Calculated properties

Calculations on Cd₂SnSe₃S (Cm) with PET-MAD-S 1.6 (machine-learned potential) yield a lowest optical phonon at the zone centre (negative if imaginary) of 55.55 cm⁻¹.

With N12, we obtain for Ni₂RhAl₄ (R3̄m) a volume of 13.2 Å³/atom.

With HSE12, we obtain for C₄H₁₆B₅NO₁₁ (P1) (+1.5% (001) biaxial strain) (remark: doubtful) a hole mass (harmonic mean over directions) of 7.601 m_e.

With HSE06@PBE, we obtain for Cs₃SbBr₆ (Fm3̄m) a calculated band gap of 3.60 eV.

With PBEsol, we obtain for CoGeNi₂Si₄ (Pmm2) (remark: doubtful: the average over energy may be far from the value at the Fermi level itself, and can even change the other way) a density of states within about 0.2 eV of the Fermi level of 0.434 states/eV per atom.

Calculations on GdCoPb5 (P4/mmm) (+2% biaxial strain in the (001) plane) with PBEsol yield a strain normal to the (001) plane of -1.821 %.

With r²SCAN, we obtain for NaAgO₂ (Pmmm) a volume of 12.9 Å³/atom.

With LDA, we obtain for CrFe3Te4 (P-43m) (-3% biaxial strain in the (001) plane, other dimensions held) a density of states within about 0.2 eV of the Fermi level of 1.456 states/eV per atom, a spin polarisation near the Fermi level of -30.03 % and a largest spin moment on one atom of 2.048 μB.

Calculations on Pd3Pt2Fe3 (R-3m) with EAM (force field) (remark: not the ground state) yield a volume of 13.2 Å³/atom.

Calculations on ZrTa₂WC₄ (C2/m) with SevenNet-l3i5 (machine-learned potential) yield a formation energy of -0.50 eV/atom.

With PET-MAD-S 1.6 (machine-learned potential), we obtain for CsKP₃ (Fmmm) a volume of 32.6 Å³/atom.

Calculations on Ge₂SSe (Pmc2₁) with LDA (remark: doubtful: it relaxed to a cell whose proportions differ from the given one's by over 8%) yield a mean electron effective mass of 0.18 m_e.

Calculations on Mn₃Pt₅ (P4/mmm) with r2SCAN+rVV10 (remark: not the ground state) yield a formation energy of -0.54 eV/atom.

Calculations on Na2SrSe2 (P-3m1) (+2% biaxial strain in the (11-20) plane) with GLLB-SC yield a mean electron effective mass of 0.28 m_e.

With HSE06, we obtain for NbNi5 (F-43m) (remark: doubtful: it includes the strain energy of another functional's geometry) a formation energy of -0.07 eV/atom.

Calculations on Ti2TaIr (P4/mmm) with vdW-DF-C09 (remark: doubtful: it includes the strain energy of another functional's geometry) yield an energy relative to the Ama2 structure of 60.49 meV/atom.

Calculations on Li6TaBiO8 (Fmm2) (-2% uniaxial strain along [010]) with r²SCAN yield a volume of 9.7 Å³/atom.

With MS0, we obtain for Fe₆InGa₃Al₂ (Cm) a density of states within about 0.4 eV of the Fermi level of 0.450 states/eV per atom, a spin polarisation near the Fermi level of -32.23 % and a largest spin moment on one atom of 1.906 μB.

With HSE06, we obtain for FeNi₇B₄ (Cmm2) (remark: doubtful) a shear modulus (Hill average) of 106.4 GPa, a Young's modulus (Hill average) of 277.5 GPa, a Poisson's ratio (Hill average) of 0.304, a longitudinal speed of sound in a polycrystal of 6.855 km/s, a transverse speed of sound in a polycrystal of 3.637 km/s and an elastic Debye temperature of 586.7 K.

Calculations on C6H7NO3 (P21/m) with HSE06+D3(BJ) yield a mean electron effective mass of 2.58 m_e.

Calculations on MgTaCo₂ (Fm3̄m) with PBEsol+DMFT yield a largest lasting moment of a d shell in the paramagnet of 0.361 μB, a largest instantaneous moment of a d shell of 1.427 μB and a mass enhancement of the quasiparticles of 1.643.

With N12-SX, we obtain for boron triiodide (BI₃) (P6₃/m) a calculated band gap of 3.69 eV.

Calculations on NiAgCu₆ (Pmm2) (-1% (010) biaxial strain) with MACE-MPA-0 (machine-learned potential) yield a volume of 12.5 Å³/atom.

With PBEsol+DMFT, we obtain for Cs2MnF6 (P-3m1) (+2% biaxial strain in the (0001) plane) a largest lasting moment of a d shell in the paramagnet of 2.967 μB and a largest instantaneous moment of a d shell of 3.119 μB.